r2SCAN-D4/SMD//B3LYP-D4 gives the aqueous cleavage of the Si-O bond of Si(OSiH3)2(SiH3)-OSiH3 (a cluster model of silicon's native oxide) by acid hydrolysis with H3O⁺ (3 further explicit waters, etchant at 1 mol/L, associative path) (remark: this method missed its lab check; probably too high, as the hydronium must stay beside the bond) a Gibbs energy of activation at 25 °C taken as the largest increase from the reactants or any preceding minimum of 96.9 kJ/mol and a common logarithm of the transition-state theory (TST) rate per bond per second in 1 molar etchant at 25 °C of -4.2. r2SCAN+rVV10 predicts that a vacuum-separated HfO$_2$ (001) slab containing 8 cation planes and constructed from the non-centrosymmetric orthorhombic structure (space group Pca2_1) (polar direction c, O → 2 F exchanges at a density of 2 per 26 Å² per surface, face signs follow the as-cut polarization) (remark: not checked against measurements; the film left that phase as it relaxed, and what it became depends on the search) has an avg. bond length (cation layer no. 1 from the +P surface) of 2.076 angstrom, an avg. bond length (cation layer no. 2 from the +P surface) of 2.111 angstrom, an avg. bond length (cation layer no. 3 from the +P surface) of 2.110 angstrom, an avg. bond length (cation layer no. 4 from the +P surface) of 2.109 angstrom, an avg. bond length (cation layer no. 5 from the +P surface) of 2.109 angstrom and an avg. bond length (cation layer no. 6 from the +P surface) of 2.110 angstrom. RPBE-D3(0) on r2SCAN+rVV10 geometries gives one Kr atom on free-standing monolayer h-BN with a ten-atom hole (two fused rings) whose 8 rim atoms each carry one H (the relaxed defect's two sides differ, and one is called the upper) (remark: r2SCAN+rVV10 missed its lab check on the few such cases measured) an adsorption energy (in its physisorption well on the upper side, negative if bound) of -0.132 eV and an adsorption energy (in its physisorption well on the way out below, negative if bound) of -0.177 eV. DFT (r2SCAN) predicts that an In atom (bonded to 5 O; 3.92 Å from the defect) at interstitial H (charge +1; as a hydroxyl; nearest metals Zn at 2.2 Å, In at 2.5 Å, In at 2.6 Å, Ga at 2.6 Å and In at 2.7 Å) in amorphous InGaZnO4 (remark: such values missed their lab check, which had only other elements; a learned potential made the glass) has a nuclear quadrupole interaction constant C_Q(¹¹⁵In) of 237 MHz and an EFG asymmetry parameter η of 0.72. scalar-relativistic Hartree-Fock gives a pair of neutral Fe and Cu atoms in vacuum (lowest-energy state found, zero impact parameter, as a function of c.m. collision energy) (remark: not checked against measurements) a minimum approach distance at an energy of 3 eV of 1.818 angstrom, a minimum approach distance at an energy of 10 eV of 1.506 angstrom, a minimum approach distance at an energy of 30 eV of 1.238 angstrom, a minimum approach distance at an energy of 100 eV of 0.960 angstrom, a minimum approach distance at an energy of 300 eV of 0.728 angstrom and a minimum approach distance at an energy of 1000 eV of 0.525 angstrom. r2SCAN+rVV10//PBE0-D3(BJ) predicts that the gas-phase reaction vtms → Si(CH2)(CH3)(CHCH2) + CH4 (vtms: vinyltrimethylsilane, SiC5H12) (remark: the same calculation in ωB97M-V missed its lab check on main-group barriers) has an activation enthalpy at 298 K (one step) of 349.2 kJ/mol. DFT-PBEsol gives Cl at a substitutional site in diamond (C) (defect charge -1, spin magnetic moment 2 μ$_B$) (remark: from a small supercell, whose images affect the defect strongly; the force constants are rough) a Cl–C bond-stretching stiffness for each of the 2 C atoms closest to Cl of 7.4 eV/Å² and a k$_{stretch}$(Cl–C) for the 3rd–4th nearest C of 10.3 eV/Å². r2SCAN+rVV10 gives wurtzite ZnO with Mg on 66.7% of the cation sites ((0001) film at -3% biaxial strain, one quasi-random Mg32Zn16O48 cell, lowest unconstrained path found for polarization reversal in 48 formula units) (remark: not checked against measurements) an energy barrier to polarisation reversal, ΔE$_b$ of 71.8 meV per formula unit. harmonic transition-state theory on r2SCAN+rVV10//rev-vdW-DF2 predicts that HF_ads → F_ads + H_ads on Al$_3$Ta(110), Al-terminated (remark: the same calculation in rev-vdW-DF2 missed its lab check on barriers) has a log10 k$_{fwd}$ (s⁻¹) at 200 °C of 11.9, a log10 k$_{fwd}$ (s⁻¹) at 300 °C of 11.8, a log10 k$_{fwd}$ (s⁻¹) at 400 °C of 11.8, a log10 of the backward rate constant in site⁻¹ s⁻¹ at 300 °C and unit coverages of 0.7 and a log10 of the reaction probability per incident gas molecule at 300 °C of -0.1. r2SCAN+rVV10 predicts that Sn-site Pd in tetragonal SnO has a net atomic charge of Pd from Bader analysis, defect charge state -2 of -0.31 e. ωB97M-V without VV10//ωB97X-D3(BJ) gives gaseous W(C2H4)(CO)5 (name: pentacarbonyl(ethylene)tungsten) a molecular dipole moment of 2.33 D. DFT (r2SCAN) predicts that an unsaturated bond on a Si atom bonded to three O atoms, close to the interface of SiO$_2$ on Si$_{0.75}$Ge$_{0.25}$(110) strained to match Si (4.3 Å into the amorphous SiO2 from interface 2, total charge 0, reaction: Si• + NH3 → Si-NH2 + H) (remark: one path at one site in one model; the bonds that change differ from those named; an end point may not be fully relaxed; the products have a lower arrangement; only H's modes are counted; not checked against measurements) has a zero-point vibrational energy (ZPVE) correction to the forward barrier height, with H of -0.261 eV, a zero-point energy of the transition state minus that of the reactant state, with deuterium of -0.184 eV, a ZPE(transition state) − ZPE(final state) for hydrogen of 0.026 eV, a ZPE(transition state) − ZPE(final state) for deuterium of 0.018 eV, a ZPE(final state) − ZPE(initial state), H isotope of -0.286 eV and a ZPE correction to the reaction energy (D) of -0.202 eV. r2SCAN on r2SCAN+rVV10 geometries predicts that a C atom (in C4H8O; bonded to 2 H and 2 C; one of 2 alike) of reacted butanal (turned into C4H9O2 (with OH from the slab, on Ti)) on (111) face of TiN with a full O adlayer, one-third H-capped, occupying the positions of the missing next N layer (adsorbed at an areal density of 1.08/nm²) (remark: an idealized termination; other products may be lower) has a Bader effective charge of carbon in the ground state of 0.07 e and a full span of initial-state C 1s XPS shifts within the set of like atoms (highest − lowest) of 0.24 eV. HSE06 + one-dimensional multiphonon theory predicts that In-site Mo in bixbyite In$_2$O$_3$ [Ia$\bar{3}$, No. 206] (6-fold O-coordinated In site, mean distance 2.19 Å, total magnetic moment 1 μB for q = +2 and 2 μB for q = +1, metastable configuration for q = +2) (remark: other routes probably dominate; such values missed their lab check badly, and real capture can be far faster) has a direct multiphonon electron capture cross-section at 300 K, charge state +2 of 1.2e-15 cm², a direct multiphonon electron capture cross-section at 150 K, charge state +2 of 1.9e-15 cm², a direct multiphonon electron capture cross-section at 450 K, charge state +2 of 1e-15 cm², a direct multiphonon electron capture coefficient at 300 K for the defect in charge state +2 of 3e-08 cm³/s and an E$_a$ of the electron capture cross section around 300 K, defect initially in charge state +2 of -0.01 eV. DFT-PBEsol gives the step running along the [010] direction on the (100) facet of Cu [Fm$\bar{3}$m, No. 225] (no reconstruction, monolayer-high, from the (401) vicinal surface with 7.1 Å wide terraces) (remark: the same calculation in r2SCAN+rVV10 missed its lab check) a step energy per repeat unit along the edge of 314 meV and a step energy per unit length of 88.0 meV/Å. DFT-PBEsol gives Ge [Fd$\bar{3}$m, No. 227] ((110) biaxial tension, equal in-plane strains, zero out-of-plane normal stress) a mean in-plane true stress σ$_∥$ (biaxial ε = 12%) of 10.7 GPa, a mean in-plane true stress σ$_∥$ (biaxial ε = 14%) of 11.1 GPa and a mean in-plane true stress σ$_∥$ (biaxial ε = 16%) of 11.0 GPa.